Calculated properties

amorphous Y2O3, reaction Y-O + H2 → Y-H + H-O of one molecule with one Y-O bond, at one 2.29 Å bond picked for a low transition state, with the attacked Y bonded to 6 O, and the leaving O to 3 Y at angles of 104° and 151° to the bond, with the molecule beside it, before it reacts by r²SCAN+rVV10 (remark: a learned potential made the glass) -> QTAIM charge of the attacked Y center 2.21 e, leaving O Bader charge -1.40 e, q_Bader(attacking H of the molecule) -0.19 e, Bader charge of the transferred hydrogen 0.12 e